DFT results

compound & symmetry & method & result \\
\hline
ZrTaMn$_{2}$ & No. 123 & r²SCAN & E$_{f}$ 0.02 eV/atom \\
Al2AsP & P-4m2 & r²SCAN & E(VB) − E(VB−1) 0.00 eV \\
La$_{2}$Pd$_{4}$Zn$_{3}$Ga & No. 115 & r²SCAN & 5d orbital population per La atom (occupied states) 2.2; DOS-weighted average of E − E$_{F}$ over occupied La 5d states -2.48 eV; 4f orbital population per La atom (occupied states) 0.2; DOS-weighted average of E − E$_{F}$ over occupied La 4f states -1.90 eV; 4d orbital population per Pd atom (occupied states) 9.4; DOS-weighted average of E − E$_{F}$ over occupied Pd 4d states -3.30 eV \\
SrGeTeO$_{6}$ & No. 149 & r²SCAN & rate of change of the band gap with pressure 51.7 meV/GPa; calculated hydrostatic deformation potential of the gap (dE_g/dlnV) -5.29 eV; calculated a$_{V}$ (lowest direct gap) -5.59 eV; bulk modulus 102 GPa \\